Simulation summary

Compound, Symmetry, Theory, Bulk modulus [GPa]
rhombohedral TiSn3S8, "R-3m, #166", DFT-PBE, 38
orthorhombic In2Ga2AlSb5, "C222, #21", PET-OMAD-S (machine-learned potential), 44